First-principles data

According to harmonic transition-state theory on RPBE//rev-vdW-DF2, SiFI_ad → SiI_ad + F_ad on δ-Ni2Si (100) (Ni-terminated, axes b < a < c) (remark: a bond is so stretched that an adsorbate may be little more than its pieces) has a log10 of the reverse rate constant in s⁻¹ at 300 °C, per site at unit coverages of 8.0.
According to harmonic transition-state theory on r²SCAN+rVV10//rev-vdW-DF2, the reaction TiI4* + Si* → TiI3* + SiI* on Si-terminated C54-TiSi2(111) (remark: the same calculation in rev-vdW-DF2 missed its lab check on barriers) has a log10 of the reverse rate constant in s⁻¹ at 300 °C, per site at unit coverages of 5.4.
At the harmonic transition-state theory on optB88-vdW//rev-vdW-DF2 level, Al(C2H5)2Br* → Al(C2H5)Br* + C2H5* on Al-terminated Al3Ti(110) (remark: the same calculation in rev-vdW-DF2 missed its lab check on barriers; no saddle, as the path falls straight to the products; a reactant or product has no intact minimum) shows a log10 of the reverse rate constant in s⁻¹ at 300 °C, per site at unit coverages of 10.6.
According to harmonic transition-state theory on RPBE//rev-vdW-DF2, the reaction Ru(acac)2(CO)2* → Ru(CH3C(O)CHC(CH2)O)(acac)(CO)2* + H* on Ru(0001) precovered with 15.7 Si per nm² (1.59 nm² cell, acac: acetylacetonate) (remark: an adsorbed state may be short-lived; the search may have missed a lower arrangement of the layer; the barrier may be too low, as DFT didn't follow the whole path) has a log10 of the reverse rate constant in s⁻¹ at 300 °C, per site at unit coverages of 0.2.
According to harmonic transition-state theory on RPBE//rev-vdW-DF2, the reaction CHC* → CH* + C* on Si-terminated tetragonal MoSi2(112) (remark: the surface itself rearranges; a much lower path may exist) has a log10 of the reverse rate constant in s⁻¹ at 300 °C, per site at unit coverages of 0.1.
According to harmonic transition-state theory on rev-vdW-DF2, WOCl3* → WOCl2* + Cl* on the Si-terminated tetragonal WSi2(112) surface (remark: this method missed its lab check on barriers) has a log10 of the reverse rate constant in s⁻¹ at 300 °C, per site at unit coverages of 4.6.
At the harmonic transition-state theory on optB88-vdW//rev-vdW-DF2 level, the elementary step SiHF* + * → SiF* + H* on NbSi2(10-12) with Si termination (remark: the same calculation in rev-vdW-DF2 missed its lab check on barriers) shows a log10 of the reverse rate constant in s⁻¹ at 300 °C, per site at unit coverages of 9.1.
According to harmonic transition-state theory on RPBE//rev-vdW-DF2, SiCl3CH3* → CH3* + SiCl3* on Si-terminated NiSi2(111) has a log10 of the reverse rate constant in s⁻¹ at 300 °C, per site at unit coverages of -5.0 and a log10 γ at 300 °C, γ = reaction probability per gas-surface collision of -19.6.